Simulation summary

TASK predicts that a stack of SiO2 on relaxed Si0.75Ge0.25(001) (interface #2) (remark: one small model of the interface; the alloy is an ordered stand-in; the same calculation in HSE06 missed its lab check) has a ΔE_v (Si0.75Ge0.25 VBM − a-SiO2 VBM) of 3.80 eV and an electron barrier height from the Si0.75Ge0.25 CBM to the amorphous SiO2 CBM of 3.76 eV.

r2SCAN gives a stack of SiO2 on Si(001) (model 2) (interface #1) (remark: one small model of the interface; the same calculation in HSE06 missed its lab check) a height of the Si valence band maximum above that of amorphous SiO2 of 3.16 eV and a ΔE_C = E_C(a-SiO2) − E_C(Si) of 2.44 eV.

r2SCAN predicts that a Si(111) substrate with a Si3N4 overlayer (interface #1) (remark: one small model of the interface; the same calculation in HSE06 missed its lab check) has a height of the Si valence band maximum above that of amorphous Si3N4 of 1.16 eV and a ΔE_C = E_C(a-Si3N4) − E_C(Si) of 1.63 eV.

HSE06 gives a stack of SiO2 on the polar faces of 4H-SiC (model 4) (interface 2, the C face, (000-1), of 4H-SiC against SiO2) (remark: one small model of the interface; this method missed its lab check) a valence band offset (VBM of 4H-SiC less that of amorphous SiO2) of 2.48 eV and a conduction band offset (CBM of amorphous SiO2 less that of 4H-SiC) of 1.85 eV.